Simulation summary

| formula | symmetry | case | functional | remark | result |
|---|---|---|---|---|---|
| lithium iron nitride LiFeN | No. 186 | -1.5% uniaxial strain along [0001] | HSE06 | - | calculated band gap 0.90 eV |
| Mo2S3Se | No. 164 | P-3m1 order with 20% unlike pairs | LDA | doubtful: it includes the strain energy of another functional's geometry | energy of formation -1.06 eV per atom |
| GaAlPBi | No. 6 | - | PET-OMat-S (machine-learned potential) | - | volume 26.8 Å³ per atom |
| SnGeSi4 | No. 156 | - | LAK | - | energy of formation 0.14 eV per atom |